Task: estimate the r2SCAN meta-GGA result for substitutional Mo on Sc sites at the Σ5 (310)[001] STGB in L1₂ Al₃Sc (solute coverage 0.95 atoms/nm²).
Answer: shortest Mo-Al distance 2.71 Å and expansion normal to the boundary, relative to the clean one -0.04 Å